crystal  space group  method  remark  highest optical phonon frequency at Γ [cm⁻¹]
tetragonal Ni₂CuIn  No. 139  SevenNet-0 (machine-learned potential)  without LO-TO splitting  231
monoclinic ZrTeS₄  No. 12  rVV10  without LO-TO splitting  303